| formula | functional | remark | free energy change ΔG for the reaction at 500 K, 1 bar [kJ mol⁻¹] | free energy change ΔG for the reaction at 700 K, 1 bar [kJ mol⁻¹] |
|---|---|---|---|---|
| gas-phase reaction NiCl2(PH3) → NiCl2 + PH3 | ωB97M-V//PBE0-D3(BJ) | this method missed its lab check; a ground state's spin is unsure | 16 | -8 |